{"compound": "an O vacancy with added S near the interface of amorphous SiO2 on amorphous InGaZnO4", "system": "1.3 Å into the amorphous InGaZnO4 from interface 1", "method": "TASK", "remark": "one site in one model; a metastable level in HSE06; the glass itself may hold the carrier; the passivant doesn't stay bonded at the defect; includes a wider rearrangement of the stack; an unsure charge correction; its depth differs with its charge; the same calculation in HSE06 missed its lab check", "(+6/+5) charge transition level above the VBM of amorphous InGaZnO₄ [eV]": 2.06}